Calculated properties

[r²SCAN+rVV10] wurtzite AlN(0001) capacitor with short-circuited Cr(001) electrodes, 8 cation planes thick, bcc Cr strained to fit the film, abrupt single-domain model, at the interface that the polarization points away from (remark: not checked against measurements): interfacial N–Cr contact density (N in the film, Cr in the electrode) = 15.4 per nm², closest N(film)···Cr(electrode) contact = 1.95 Å, average N(film)–Cr(electrode) contact distance = 2.03 Å, interfacial Al–Cr contact density (Al in the film, Cr in the electrode) = 24.0 per nm², closest Al(film)···Cr(electrode) contact = 2.54 Å, average Al(film)–Cr(electrode) contact distance = 2.93 Å